Ge substituting for Rh at the Σ3 (112)[1-10] symmetric tilt grain boundary in RhAl with the CsCl structure (area per solute atom of 0.87 nm²) was studied in r2SCAN (remark: not checked against measurements), where its segregation energy at the most stable site, relative to a substitutional site in bulk RhAl (negative = favorable segregation) equals -1.30 eV.